| Formula | Symmetry | Functional | Minimum distance from Se to any other atom [Å] |
|---|---|---|---|
| selenium (Se) | C2/m | r2SCAN+D3(BJ) | 2.614 |